DFT results

Ta3Te2 (I4/mmm, #139) / optB86b-vdW / formation energy -0.23 eV per atom